With PBEsol, we obtain for a (21-30)-oriented Mn4NbHf surface in P63mc, #186 a γ_surf of 3.1 J m⁻². With r²SCAN, we obtain for a (110)-oriented AlMnTa surface in Cmcm, #63 a γ_surf of 2.5 J m⁻². Calculations on a (101)-oriented ScFe2SrAsO3 surface in I4mm, #107 with r²SCAN yield a γ_surf of 0.8 J m⁻². With r²SCAN, we obtain for a (110)-oriented Fe3Mn surface in Fm-3m, #225 a γ_surf of 2.2 J m⁻². Calculations on a (210)-oriented MnNbSi surface in Pnma, #62 with r²SCAN yield a γ_surf of 2.2 J m⁻². With r²SCAN, we obtain for a (21-30)-oriented CrLu3Pr3SbTe surface in P-62m, #189 a γ_surf of 0.9 J m⁻². Calculations on a (12-32)-oriented CuIr2Ta9 surface in P-3c1, #165 with r²SCAN yield a γ_surf of 2.9 J m⁻². With r²SCAN, we obtain for a (211)-oriented Mn2WTi surface in Fm-3m, #225 (non-spin-polarized) a γ_surf of 3.6 J m⁻². Calculations on a (105)-oriented ZrTe surface in I41md, #109 with r²SCAN yield a γ_surf of 1.1 J m⁻². With r²SCAN, we obtain for a (11-24)-oriented Mo3NiLi2N6 surface in P6322, #182 a γ_surf of 1.8 J m⁻². With PBEsol, we obtain for a (100)-oriented RuCo4La surface in Cmmm, #65 a γ_surf of 2.0 J m⁻². With r²SCAN, we obtain for a (331)-oriented IrCoMnSi surface in F-43m, #216 a γ_surf of 2.2 J m⁻². Calculations on a (103)-oriented AuPd6Fe surface in I41/amd, #141 with r²SCAN yield a γ_surf of 1.5 J m⁻². Calculations on the (01-12) surface of Hf3C2N in P-3m1 with r²SCAN yield a γ_surf of 1.8 J m⁻². With r²SCAN, we obtain for a (013)-oriented NiWB surface in Pnma, #62 (non-spin-polarized) a γ_surf of 3.4 J m⁻². With r²SCAN, we obtain for a (110)-oriented AgNi4Zr surface in F-43m, #216 (non-spin-polarized) a γ_surf of 2.4 J m⁻². As measured, Ge (Fd-3m) has a surface energy of 1.06 J/m² ({111} implied). Calculations on a (10-13)-oriented 4H-Ge surface with r²SCAN yield a γ_surf of 1.2 J m⁻². With r²SCAN, we obtain for the (10-11) surface of Y3BO3N2 in P-6m2 (remark: may be polar) a γ_surf of 1.3 J m⁻². Calculations on a (103)-oriented FeCuErSrO5 surface in P4mm, #99 with r2SCAN+U (remark: may be polar) yield a γ_surf of 1.2 J m⁻². With r²SCAN, we obtain for the (10-11) surface of Nb4GaC3 in P63/mmc a γ_surf of 2.3 J m⁻². With r²SCAN, we obtain for a (20-21)-oriented ZnCo2B surface in P-6m2, #187 a γ_surf of 1.9 J m⁻². Calculations on a (110)-oriented Ga4PdMn surface in I4/mmm, #139 with r²SCAN yield a γ_surf of 0.9 J m⁻². With r2SCAN+U, we obtain for the (110) surface of MgVSiO4 in Imma (remark: may be polar) a γ_surf of 2.0 J m⁻². Calculations on a (110)-oriented NbLi3Te4 surface in P-43m, #215 with r²SCAN (remark: may be polar) yield a γ_surf of 0.5 J m⁻². Calculations on a (100)-oriented Zn4P2S surface in P42/nmc, #137 with r2SCAN+rVV10 yield a γ_surf of 0.8 J m⁻². Calculations on a (001)-oriented GaVTi2 surface in P4/mmm, #123 with r²SCAN yield a γ_surf of 1.9 J m⁻². With r²SCAN, we obtain for a (101)-oriented Ga2MgS4 surface in I-4, #82 (remark: may be polar) a γ_surf of 0.6 J m⁻². With r²SCAN, we obtain for a (001)-oriented Sn6Ni6Ta5 surface in Cm, #8 (non-spin-polarized) a γ_surf of 1.8 J m⁻². Calculations on a (010)-oriented BaC3P3O9NH10 surface in P-1, #2 with r²SCAN yield a γ_surf of 0.3 J m⁻². Calculations on a (100)-oriented Fe3BaNaO6 surface in Ia-3, #206 with r2SCAN+U yield a γ_surf of 1.0 J m⁻². Calculations on the (211) surface of NbVMn4 in F-43m with r²SCAN yield a γ_surf of 2.2 J m⁻². With r2SCAN+rVV10, we obtain for a (001)-oriented Sn2BaAs2 surface in P42mc, #105 a γ_surf of 0.6 J m⁻².